First-principles data

hafnium zirconate (HfZrO4) (P21), Ga dopant on a Hf site, ordered phase of the alloy / r2SCAN with HSE06 band edges (remark: such peaks were too low in GaN; this method missed its lab check on levels) / vertical emission energy for radiative electron capture by the 0 state: 3.63 eV
B3 aluminium antimonide, interstitial As atom / r2SCAN+rVV10 with HSE06 band edges (remark: a lower state may be missing; a charge may not be stable; such peaks were too low in GaN) / vertical emission energy for radiative electron capture by the 0 state: 0.83 eV
zinc-blende carborundum, Br dopant on a C site / r2SCAN with HSE06 band edges (remark: an unsure finite-size correction; such peaks were too low in GaN) / luminescence peak if a centre of charge +2 captures a hole radiatively: 1.29 eV
tetraboron carbide (B4C) (Cm), H dopant on a C site, at the 2a Wyckoff position with 4 B nearest neighbours, average distance 1.56 Å / r2SCAN with HSE06 band edges (remark: such peaks were too low in GaN; this method missed its lab check on levels) / vertical emission energy for radiative electron capture by the 0 state: 2.15 eV
β-Si3N4 (P63/m), vanadium (V, which isn't a vacancy) on Si's site / r2SCAN with HSE06 band edges (remark: such peaks were too low in GaN; this method missed its lab check on levels) / luminescence peak if a centre of charge -1 captures a hole radiatively: 2.30 eV
InAl7N8 (Cm), As dopant on an In site, ordered phase of the alloy / r2SCAN with HSE06 band edges (remark: such peaks were too low in GaN) / luminescence peak if a centre of charge 0 captures a hole radiatively: 1.76 eV
ferroelectric orthorhombic zirconium oxide, interstitial Ni atom / r2SCAN with HSE06 band edges (remark: a lower state may be missing; such peaks were too low in GaN) / vertical emission energy for radiative electron capture by the +2 state: 1.33 eV
Si2ON2 (Cmc21), Mg on Si's site / r2SCAN with HSE06 band edges + a polaron self-interaction correction (remark: an unsure finite-size correction; a charge may not be stable; such peaks were too low in GaN) / vertical emission energy for radiative electron capture by the -1 state: 3.07 eV
α-gallium(III) nitride, interstitial Mn atom / r2SCAN with HSE06 band edges (remark: a lower state may be missing; such peaks were too low in GaN) / luminescence peak if a centre of charge +1 captures a hole radiatively: 1.21 eV
tritantalum pentanitride (Ta3N5) (Cmcm), interstitial W atom / r2SCAN with HSE06 band edges (remark: a lower state may be missing; an unsure finite-size correction; such peaks were too low in GaN) / luminescence peak if a centre of charge +4 captures a hole radiatively: 0.76 eV
rutile stannic oxide (P42/mnm), Gd dopant on a Sn site / r2SCAN with HSE06 band edges + a polaron self-interaction correction (remark: such peaks were too low in GaN; this method missed its lab check on levels) / vertical emission energy for radiative electron capture by the 0 state: 0.90 eV
rock-salt magnesia, interstitial Zn atom / r2SCAN with HSE06 band edges (remark: a lower state may be missing; such peaks were too low in GaN) / luminescence peak if a centre of charge +1 captures a hole radiatively: 3.20 eV
zeta-niobia, interstitial C atom / r2SCAN with HSE06 band edges + a polaron self-interaction correction (remark: a lower state may be missing; such peaks were too low in GaN) / luminescence peak if a centre of charge +3 captures a hole radiatively: 2.38 eV
cubic diamond (carbon), Mg at a substitutional site / r2SCAN with HSE06 band edges (remark: such peaks were too low in GaN) / vertical emission energy for radiative electron capture by the 0 state: 3.01 eV
fluorite cerium(IV) oxide, interstitial Zn atom / r2SCAN with HSE06 band edges + a polaron self-interaction correction (remark: a lower state may be missing; such peaks were too low in GaN) / luminescence peak if a centre of charge +1 captures a hole radiatively: 2.77 eV
hexagonal lanthanum(III) oxide, Mo dopant on a La site / r2SCAN with HSE06 band edges (remark: such peaks were too low in GaN) / vertical emission energy for radiative electron capture by the +3 state: 1.66 eV
sphalerite zinc(II) selenide, Sn dopant on a Zn site / r2SCAN with HSE06 band edges (remark: such peaks were too low in GaN) / vertical emission energy for radiative electron capture by the +2 state: 0.77 eV
cubic scandium(III) oxide, Ti dopant on a Sc site, at the 8a Wyckoff position with 6 O nearest neighbours, average distance 2.12 Å / r2SCAN with HSE06 band edges (remark: such peaks were too low in GaN; this method missed its lab check on levels) / luminescence peak if a centre of charge 0 captures a hole radiatively: 3.03 eV
hafnium dioxide (HfO2) (Pca21), As dopant on an O site, at the 4a Wyckoff position with 3 Hf + 1 O neighbours, average distance 2.21 Å / r2SCAN with HSE06 band edges (remark: a charge may not be stable; such peaks were too low in GaN; this method missed its lab check on levels) / luminescence peak if a centre of charge -1 captures a hole radiatively: 2.25 eV
GeSi3 (P-4m2), Re dopant on a Ge site, ordered phase of the alloy / r2SCAN with HSE06 band edges (remark: such peaks were too low in GaN; this method missed its lab check on levels) / vertical emission energy for radiative electron capture by the 0 state: 0.50 eV
3R-molybdenum(IV) sulfide (R3m), Si dopant on a Mo site / r2SCAN+rVV10 with HSE06 band edges (remark: such peaks were too low in GaN) / luminescence peak if a centre of charge -2 captures a hole radiatively: 0.73 eV
CuAu-ordered GaAlAs2, C dopant on a Ga site, ordered phase of the alloy / r2SCAN with HSE06 band edges (remark: such peaks were too low in GaN; this method missed its lab check on levels) / luminescence peak if a centre of charge 0 captures a hole radiatively: 1.00 eV
β-Ga2O3 (C2/m), Mo on Ga's site, on the 4i site with 4 O neighbours at a mean 1.85 Å / r2SCAN with HSE06 band edges (remark: an unsure finite-size correction; such peaks were too low in GaN) / vertical emission energy for radiative electron capture by the +3 state: 1.41 eV
YAl3N4 (Cm), Ru dopant on an Al site, ordered alloy, Wyckoff position 2a, coordinated by 4 N at an average distance of 1.95 Å / r2SCAN with HSE06 band edges (remark: such peaks were too low in GaN) / luminescence peak if a centre of charge 0 captures a hole radiatively: 1.32 eV